## Ta8Fe [R-3]
r²SCAN results
E_f: 0.0 eV/atom

## Zr5Rh3 [P63/mcm]
r²SCAN results
cell volume per atom: 19 Å³ per atom

## AsCd2Ge2P3 [C2], cobalt at an interstitial site
the study of a defect (r2SCAN, against HSE06's band edges) results
energy of formation of the defect with the Fermi energy at the gap centre, in the growth limit that favours it: 2.92 eV
ΔE_f of the interstitial (E_F at mid-gap, μ of the pure element): 1.68 eV

## BaAgIn3 [I4mm]
r²SCAN results
calculated E_gap: 0.0 eV

## Zr2S [Pnnm], (100) surface
the study of adsorption in HSE06+D4 (starting from r2SCAN's structures) results
adsorption energy of hydrogen from HSE06 with the D4 dispersion correction: -1.57 eV

## ordered Ge0.75Si0.25Te [Pmn21]
r2SCAN+rVV10 results
density: 5.96 g/cm3
energy above the convex hull of competing phases: 110 meV/atom
cohesive energy: 3.32 eV/atom

## N4Sc5 [R-3m]
r²SCAN results
E_f: -1.9 eV/atom

## ordered Mg0.2Hg0.8Te [I-4m2], (001) face
HSE06, as a correction to r2SCAN+rVV10 results
HSE06 ionisation potential (IP): 5.07 eV
HSE06 electron affinity: 4.48 eV